Computed values

| compound | space group | system | functional | remark | result | observed |
|---|---|---|---|---|---|---|
| (110) Hf$_{5}$MnFe$_{4}$ surface | P4/mmm | 8.8 Å thick | HSE06 | - | theoretical energy gap 0.00 eV | - |
| (110) Ta$_{3}$V surface | Fm-3m | 9.1 Å thick | PBEsol+DMFT | - | theoretical energy gap 0.00 eV | - |
| ordered In$_{0.2}$Ga$_{0.8}$As | I-4m2 | neutral arsenic vacancy ($\mathrm{V_{As}}$) (site 3 of 3), 30-atom supercell | HSE06 | - | theoretical largest eigenvalue gap in the neighborhood of the Fermi level 1.054 eV; theoretical HOMO-LUMO gap 0.000 eV | In0.2Ga0.8As (alloy, F-43m): band gap = 1.13 eV (film, 300 K, direct; epitaxial single crystal on (100) GaAs, n = 1e17-1e18 cm-3, electroreflectance) |
| AlNbO4 | P2/c | (001) surface, 12.2 Å film | HSE03 | - | CBM depth below vacuum 3.49 eV | - |
| Zr$_{3}$TiIn$_{3}$Se$_{8}$ | R-3m | - | r2SCAN | - | a-axis lattice constant 7.491 Å; lattice constant c 23.98 Å | - |
| AlB2-type NbB$_{2}$ | - | boron-site tellurium ($\mathrm{Te_{B}}$), 1 out of 16 | PBEsol | - | electronic density of states near the Fermi level (within about 0.4 eV) 0.408 states/eV per atom | - |
| MnTe$_{2}$ | P-3m1 | 2D slab, 2-layer stack | HSEsol | doubtful: this k-mesh is coarse for a metal | vacuum work function 5.14 eV | - |
| Ga$_{6}$PAs$_{2}$Sb$_{3}$ | Cm | neutral antimony-on-arsenic antisite ($\mathrm{Sb_{As}}$) (site 2 of 2), 36-atom supercell | PBEsol0 | - | theoretical largest eigenvalue gap in the neighborhood of the Fermi level 1.370 eV; theoretical HOMO-LUMO gap 1.370 eV | - |
| KZrTe$_{2}$ | R3m | - | HSE06 | - | theoretical energy gap 0.00 eV | - |
| tetragonal SiS$_{2}$ | I-42d | silicon-site indium ($\mathrm{In_{Si}}$), 1 out of 16 | r2SCAN | - | a-axis lattice constant 5.557 Å; lattice constant c 8.811 Å; mean dopant-site bond length (CN = 4) 2.453 Å; per-atom volume change ΔV/V$_{0}$ 1.422 % | - |
| LiSr$_{2}$AgO$_{4}$ | P4/mmm | neutral oxygen vacancy ($\mathrm{V_{O}}$), 32-atom cell, chemical potentials of the pure elements | MS-PBEl | doubtful: it includes the strain energy of another functional's geometry | E$_{f}$ 2.10 eV | - |
| NpOI | P4/nmm | - | TM | doubtful | electronic density of states near the Fermi level (within about 0.4 eV) 1.199 states/eV per atom; DOS spin polarization near E$_{F}$ 99.99 % | - |
| (11-20) Mo$_{3}$RuCo$_{2}$Si$_{3}$ surface | P3m1 | 5.9 Å thick | HSEsol | - | electronic density of states near the Fermi level (within about 0.2 eV) 0.423 states/eV per atom | - |
| GaBiO$_{4}$ | Cmmm | - | v2-sregTM | - | theoretical energy gap 0.00 eV | - |
| MgLaPt$_{4}$Al$_{2}$ | R-3m | - | r2SCAN | - | atomic volume 17.9 Å^3/atom | - |
| V$_{2}$MoRu | P4/mmm | ruthenium-site iridium ($\mathrm{Ir_{Ru}}$), 1 out of 8 | HISS | - | electronic density of states near the Fermi level (within about 0.4 eV) 0.419 states/eV per atom | - |
| PtS$_{2}$ | Pbca | 2D slab, 4-layer stack | sX-LDA | - | ionization potential (IP) 6.02 eV | - |
| VSn$_{2}$Se$_{6}$ | C2/m | 2D slab, layer count 1 | r²SCAN+D3(BJ) | - | mean nearest-neighbour (NN) spacing 2.609 Å; thickness between the outermost atoms 3.212 Å; a-axis lattice constant 3.683 Å; unit-cell parameter b 19.64 Å | - |
| Co2Pt3 | I4/mmm | (110) surface, 5.7 Å film | HSE06 | - | theoretical energy gap 0.00 eV | - |
| α-SrTa$_{2}$O$_{6}$ | - | strontium-site sodium ($\mathrm{Na_{Sr}}$), 1 out of 4 | r2SCAN | - | a-axis lattice constant 11.06 Å; unit-cell parameter b 7.643 Å; lattice constant c 5.617 Å; mean dopant-site bond length (CN = 8) 2.645 Å; per-atom volume change ΔV/V$_{0}$ 0.081 % | - |
| BiTe$_{2}$ | C2/m | 2D slab, layer count 1 | HSE06+D3(BJ) | - | ionization potential (IP) 5.28 eV | - |
| Ba$_{3}$NiO$_{4}$ | R-3c | barium-site lutetium ($\mathrm{Lu_{Ba}}$), 1 out of 12 | PBEsol | doubtful | theoretical largest eigenvalue gap in the neighborhood of the Fermi level 0.379 eV | - |
| PdS | P4$_{2}$/mmc | sulfur-site selenium ($\mathrm{Se_{S}}$), 6.25% Se doping | SG4 | - | theoretical HOMO-LUMO gap 0.000 eV | - |
| Y2ZnAl | Fm-3m | - | HSE06 | - | electronic density of states near the Fermi level (within about 0.4 eV) 0.473 states/eV per atom | - |